Computed values

- AlAm3O6 (Cmc21): r2SCAN meta-GGA nearest neighbours (Al–O) 1.76 Å, nearest neighbours (Am–O) 2.26 Å
- Gd4Cr4O11 (P1): r²SCAN+U nearest neighbours (Cr–O) 1.97 Å, nearest neighbours (Gd–O) 2.25 Å
- Sr2Rh6As5 (I4/mmm): r2SCAN meta-GGA nearest neighbours (Rh–As) 2.42 Å, nearest neighbours (Sr–As) 3.28 Å
- Zr4NiRu (I422): r2SCAN meta-GGA nearest neighbours (Zr–Ni) 2.76 Å, nearest neighbours (Zr–Ru) 2.76 Å
- ordered Rb0.5Li0.5LaSe2 (Cmcm): r²SCAN+rVV10 nearest neighbours (Li–Se) 2.52 Å, nearest neighbours (La–Se) 2.97 Å, nearest neighbours (Rb–Se) 3.45 Å
- MgCoP (P4/nmm): r2SCAN meta-GGA nearest neighbours (Co–P) 2.26 Å, nearest neighbours (Mg–P) 2.64 Å
- CsCmS2 (R-3m): r²SCAN+rVV10 nearest neighbours (Cm–S) 2.82 Å, nearest neighbours (Cs–S) 3.48 Å
- Sr3Ni2PuO9 (P-3m1): r²SCAN+U nearest neighbours (Ni–O) 1.96 Å, nearest neighbours (Pu–O) 2.00 Å, nearest neighbours (Sr–O) 2.56 Å
- Li3SmAs2 (P-3m1): r2SCAN meta-GGA nearest neighbours (Li–As) 2.56 Å, nearest neighbours (Li–Li) 2.65 Å, nearest neighbours (Sm–As) 3.02 Å
- Pt5AuZn4 (P4/mmm): r2SCAN meta-GGA nearest neighbours (Pt–Zn) 2.62 Å, nearest neighbours (Au–Au) 2.87 Å
- K3Ca2VF9 (P-3m1): r²SCAN+U nearest neighbours (V–F) 2.07 Å, nearest neighbours (Ca–F) 2.19 Å, nearest neighbours (K–F) 3.00 Å
- KCuTe (P-6m2): r²SCAN+rVV10 nearest neighbours (Cu–Te) 2.55 Å, nearest neighbours (K–Cu) 3.57 Å